Computed values

(11-20)-oriented ordered Mg0.5Zn0.5O surface in R-3m, 4.6 Å thin film / LDA (remark: doubtful: it includes the strain energy of another functional's geometry) / surface formation energy: 2.29 J/m^2
galena (PbS) in Fm-3m, (001) surface, 11.8 Å film / PET-OMat-S (machine-learned potential) / surface formation energy: 0.13 J/m^2
(110)-oriented tungsten surface, 4.5 Å thin film / LDA+SOC (remark: doubtful: it includes the strain energy of another functional's geometry) / surface formation energy: 3.50 J/m^2; vs experimental value: W (Im-3m): mean surface energy = 2.9 J/m²
(11-20)-oriented ZnSiAsBi surface in R3m, 6.2 Å thin film / PBEsol / surface formation energy: 0.54 J/m^2
(111)-oriented tantalum surface in Im-3m, 10.4 Å thin film / PBE (remark: doubtful: it includes the strain energy of another functional's geometry) / surface formation energy: 2.72 J/m^2; vs experimental value: Ta (Im-3m): mean surface energy = 2.5 J/m² (solid at melting point)
(001)-oriented MgCuAl2 surface in Cmcm, 3.5 Å thin film / PBEsol / surface formation energy: 1.61 J/m^2
Sc3Y2N5 in I4/mmm, (110) surface, 4.7 Å film / PBE / surface formation energy: 0.96 J/m^2
TiSi in Cmmm, (010) surface, 8.4 Å film / PBEsol (remark: doubtful: it includes the strain energy of another functional's geometry) / surface formation energy: 1.40 J/m^2
(001)-oriented cobalt monoboride surface in Pnma, 7.8 Å thin film / PET-OMat-S (machine-learned potential) / surface formation energy: 2.86 J/m^2
(11-20)-oriented hcp silver surface in P63/mmc, 7.3 Å thin film / SCC-DFTB (tight binding) / surface formation energy: 1.24 J/m^2; vs experimental value: Ag (Fm-3m): mean surface energy = 1.14 J/m² (crystal-vapor)
(001)-oriented Ti2NbN3 surface in I4/mmm, 12.8 Å thin film / PET-OMat-S (machine-learned potential) / surface formation energy: 1.16 J/m^2
(11-20)-oriented ordered Sc0.5Al0.5N surface in P3m1, 5.0 Å thin film / PET-OMat-S (machine-learned potential) / surface formation energy: 1.54 J/m^2
(100)-oriented ordered In0.5Ga0.5Sb surface in Pmn21, 6.7 Å thin film / PET-OMat-S (machine-learned potential) / surface formation energy: 0.40 J/m^2
(100)-oriented TiCd surface in P4/nmm, 10.0 Å thin film / WC (remark: doubtful: it includes the strain energy of another functional's geometry) / surface formation energy: 1.54 J/m^2
(100)-oriented Co3Pd surface in Imm2, 5.1 Å thin film / PBEsol / surface formation energy: 2.50 J/m^2
(001)-oriented rock-salt lithium hydride surface, 4.0 Å thin film / SevenNet-0 (machine-learned potential) / surface formation energy: 0.19 J/m^2